crystal	symmetry	system	theory	remark	result
wurtzite gallium nitride	-	N-site As next to Ga-site B, total spin moment of 1 μB in the +1 charge state and 0 μB in the 0 charge state	DD-r2SCAN	-	(1+/0) CTL above the VBM 0.86 eV; (1+/0) CTL below the CBM 2.83 eV
low quartz (silica)	-	Si-site Al next to F at an interstitial site, total spin moment of 1 μB in the -1 charge state and 0 μB in the -2 charge state	r²SCAN	it has rearranged away from the named sites; the pair isn't bound at some charges; this method missed its lab check	(1−/2−) CTL above the VBM 2.75 eV; (1−/2−) CTL below the CBM 3.85 eV
silicon carbodiimide nitride (Si₂CN₄)	Aea2, no. 41	Si-site vanadium	HSE	less sure for a partly filled d or f shell; the carriers may be the host's own; a charge may not be stable; the host's gap may be too narrow; this method missed its lab check	(1−/2−) CTL above the VBM 5.13 eV; (1−/2−) CTL below the CBM 0.65 eV
hafnium silicate (HfSiO₄)	I4₁/amd, no. 141	Hf-site Ag	r2SCAN with HSE06 band edges	less sure for a partly filled d or f shell; the host's gap may be too narrow	(0/1−) CTL above the VBM 1.19 eV; (0/1−) CTL below the CBM 6.05 eV; (1−/2−) CTL above the VBM 2.06 eV; (1−/2−) CTL below the CBM 5.19 eV; (2−/3−) CTL above the VBM 4.03 eV; (2−/3−) CTL below the CBM 3.21 eV